Ti3S4Se2 (Cm) by r2SCAN+rVV10 => mean distance between the titanium site and the 6 closest atoms 2.463 Å